First-principles data

crystal  case  functional  remark  isotropic component of the aluminum-27 hyperfine interaction [MHz]  b(²⁷Al) = (A_∥ − A_iso)/2 [MHz]
α-Al2O3  vacancy–N defect pair (V_O–N_O), charge 0, spin 1/2, about C1 symmetry, nucleus: Al with 5 O at 1.87 to 2.04 Å and 1 N at 1.88 Å, 5.76 Å from the atom with the most spin  PBEsol on HSE06 geometries  the isotropic part lacks core polarization  30.9  1.67